DFT results

tetragonal NaAg₆Sn₂ (space group P4/mmm) by DFT-PBEsol => electronic DOS in a window of about ±0.2 eV centered on the Fermi energy 0.374 states/eV per atom, polycrystalline shear modulus in the Voigt-Reuss-Hill approximation 15.02 GPa, Young's modulus (Voigt–Reuss–Hill average) 41.55 GPa, elastic stiffness coefficient c11 68.88 GPa, elastic stiffness coefficient c12 54.07 GPa, elastic stiffness coefficient c13 54.08 GPa
hexagonal SrNiO₃ (space group P6₃mc), -1.5% equibiaxial strain in (112̄0) by hybrid DFT (HSE06) => (112̄0) out-of-plane strain 0.628 %